| Compound | Space group | Method | Spectral reflectance R(λ) at 450 nm [%] | Spectral reflectance R(λ) at 550 nm [%] | Spectral reflectance R(λ) at 633 nm [%] | Spectral reflectance R(λ) at 650 nm [%] |
|---|---|---|---|---|---|---|
| orthorhombic Zr-Pt-Zn compound Zr2PtZn | Amm2 | r2SCAN meta-GGA | 47 | 55 | 59 | 59 |
| orthorhombic Mg-Zn-Ga compound Mg2Zn5Ga4 | Immm | r2SCAN meta-GGA | 78 | 76 | 76 | 75 |
| rhombohedral Y-Ni-Rh compound Y2Ni3Rh | R-3m | r2SCAN meta-GGA | 58 | 61 | 58 | 58 |
| tetragonal strontium iron cobalt phosphide SrFeCoP2 | I-4m2 | r2SCAN meta-GGA | 36 | 43 | 47 | 47 |
| hexagonal Hf-Ag-Zn compound Hf2AgZn6 | P6/mmm | r2SCAN meta-GGA | 49 | 55 | 54 | 54 |
| tetragonal calcium yttrium platinum germanide Ca2YPt4Ge3 | P-4m2 | r2SCAN meta-GGA | 40 | 47 | 43 | 45 |
| hexagonal Zr-Pd-Zn compound ZrPdZn | P-62m | r2SCAN meta-GGA | 53 | 56 | 59 | 58 |
| monoclinic Y-Au-Al compound YAu3Al3 | P21/m | r2SCAN meta-GGA | 52 | 51 | 50 | 51 |